DFT results

PET-OMat-S (machine-learned potential) gives a (100)-oriented surface of LaRh2SbAs (P4/nmm, tetragonal) (6.6 Å thick layer) a surface energy σ of 0.98 J/m².